cubic TaMo15 [Pm-3m] by MS1 => average DOS within approximately ±0.4 eV of the Fermi level 0.568 states/eV per atom
monoclinic MnV2O2F8 [C2/m], pressurized to 1 GPa by mBEEF => theoretical band-gap energy 0.82 eV